Calculations on an In atom occupying a Si lattice site (InSi) (next to 4 Co, 2 Pt and 2 Si) in PtCoSi2 (space group Pmc21, #26) (doped with 12.5% indium) with r²SCAN yield a density of states within about 0.4 eV of the Fermi level of 0.263 states/eV per atom.
Calculations on a Pt atom occupying a Co lattice site (PtCo) (next to 2 Co, 4 Fe and 6 Ni) in Ni3Co3Fe2 (space group Pmmm, #47) (doped with 16.7% platinum) with PBEsol (remark: doubtful: the average over energy may be far from the value at the Fermi level itself, and can even change the other way) yield a density of states within about 0.4 eV of the Fermi level of 0.873 states/eV per atom.
With PBEsol, we obtain for a P atom occupying a N lattice site (PN) (site 3 of 4) in Mo7WN8 (space group Pmm2, #25) (doped with 12.5% phosphorus) a density of states within about 0.4 eV of the Fermi level of 0.437 states/eV per atom.
With PBEsol, we obtain for an As atom occupying a Si lattice site (AsSi) in tetragonal tungsten disilicide (space group I4/mmm, #139) (doped with 5.56% arsenic) a density of states within about 0.4 eV of the Fermi level of 0.175 states/eV per atom.